First-principles data

[LDA+SOC] 1T-TaTe2 (space group P-3m1) (remark: without LO-TO splitting): highest Γ-point phonon frequency = 219 cm-1
[r²SCAN] BaHfP2O8 (space group P-3m1), +1.5% biaxial strain in the (0001) plane, other dimensions held (remark: without LO-TO splitting): highest Γ-point phonon frequency = 1196 cm-1
[PBEsol] Na3Li3TePo2 (space group Imm2), +2.25% uniaxial strain along [001] (remark: without LO-TO splitting): highest Γ-point phonon frequency = 252 cm-1
[PBEsol] cubic Ru3Al (space group Fm-3m) (remark: without LO-TO splitting): highest Γ-point phonon frequency = 310 cm-1